At the r2SCAN meta-GGA level, missing O atom near the interface of amorphous HfO2 with amorphous InGaZnO4 (0.7 Å into the amorphous HfO2 from interface 2, total charge 0, reaction: the O vacancy + H2 → 2 H on its cations) (remark: one path at one site in one model; not checked against measurements) shows a relative energy of the final state (zero: separated neutral site and H2 gas molecule) of -0.16 eV.